First-principles data

compound, system, method, remark, result
a-Ta2O5 functionalized with OH at 4.7 groups/nm², "surface Ta atom (bonded to 5 O, and to N of the adsorbate; 3.8 Å below the adsorbate-free surface's top heavy atom) beside intact adsorbed aniline, coverage 0.79 per nm²", PBEsol ΔSCF on r2SCAN+rVV10 geometries, "its lab check passed, but had no case like this; one small patch, and a learned potential made the glass; the surface is metastable, as it has a lower form; less sure for a transition metal in a compound", binding energy offset of the tantalum 4f7/2 photoemission peak from the substrate's own peak -0.29 eV
"bare θ-TaN(0001), ending in Ta", "surface Ta atom (bonded to H and 3 N, and to C of the adsorbate; level with the adsorbate-free surface's top heavy atom) beside reacted SiMe3(NMe2) (split into C4H12NSi (on Ta), CH2 (on Ta) and H (on Ta)), coverage 1.12 per nm²", r2SCAN ΔSCF on r2SCAN+rVV10 geometries, "its lab check passed, but had no case like this; the surface is metastable, as it has a lower form; other products may be lower", "binding energy offset of the tantalum 4f7/2 photoemission peak from the substrate's own peak -0.70 eV; Ta 4f7/2 CLS in the initial-state approximation, relative to the substrate peak -0.31 eV; Ta 4f7/2 final-state shift vs. the substrate line -0.39 eV"